First-principles data

Compound & Symmetry & Functional & Band gap pressure coefficient [meV/GPa] & Theoretical bandgap volume deformation potential α_V [eV] & K [GPa] \\
\hline
magnesium dichromate & P2_1, no. 4 & r2SCAN & -30.5 & 1.18 & 38.9 \\